First-principles data

crystal & space group & case & functional & remark & surface energy [J/m²] \\
\hline
neodymium hafnium oxide pyrochlore & - & (331) facet & DFT (r2SCAN) & - & 1.4 \\
tetragonal NaPd$_6$Ta & No. 123 & (100) facet & DFT (r2SCAN) & - & 1.3 \\
monoclinic O$_6$SnTa$_2$ & No. 5 & (001) facet & DFT (r2SCAN) & - & 0.0 \\
rhombohedral NaO$_{12}$P$_3$Sn$_2$ & No. 148 & (01$\bar{1}$2) facet & DFT (r2SCAN) & may be polar & 1.4 \\
tetragonal Ba$_2$H$_6$Rh & No. 139 & (101) facet & DFT (r2SCAN) & - & 0.5 \\
rhombohedral FIrO$_{15}$Pt$_7$ & No. 146 & (0001) facet & DFT (r2SCAN) & - & 1.5 \\
Mg2Mo3O8 & P63mc & (0001) surface & DFT (r2SCAN) & may be polar & 1.3 \\
orthorhombic germanium(II) bromide (GeBr$_2$) & No. 62 & (201) facet & r²SCAN+rVV10 & - & 0.1 \\